Simulation summary

HISS run on interstitial H near the interface of HfO2 on In-terminated InP(001), 0.5 Å into the amorphous HfO2 from interface 2, the lower cation-terminated (001) face of InP against HfO2, bonded to 1 H at charge +1, bonded to 1 Hf + 1 In at charge -1 (remark: one site in one model; shallow levels aren't counted; the defect moves or rebonds away from this site) finished: charge state with the lowest formation energy at every Fermi level in the InP gap = 1 e